{"compound": "amorphous In-Zn-O with In:Zn = 5:1", "system": "O atom (bonded to 2 In and 1 Zn; 3.18 Å from the defect) at an O vacancy (charge +2; the missing O was bonded to 3 In; nearest metals In at 2.3 Å, In at 2.5 Å, In at 3.2 Å, In at 3.6 Å and In at 3.7 Å)", "method": "r2SCAN meta-GGA", "remark": "such values missed their lab check; a learned potential made the glass; includes a lasting rearrangement of the glass", "¹⁷O quadrupole coupling constant (C_Q) [MHz]": 3.54, "quadrupolar asymmetry": 0.50}
{"compound": "dication [Fe(C2H3N3)2(OH)(H2O)3]²⁺ in water", "system": "octahedral, sextet, ligand bound by 2 ring N, protonated at ring N ×2; ligand, in any protonation state: 1,2,4-triazole", "method": "B3LYP-D4/C-PCM with no outer waters", "length of the bond between Fe and the ring N of the ligand [Å]": 2.110, "Fe–OOH distance [Å]": 1.837, "r_min(Fe–O_water) [Å]": 2.128, "maximum Fe–O distance to coordinated water [Å]": 2.171}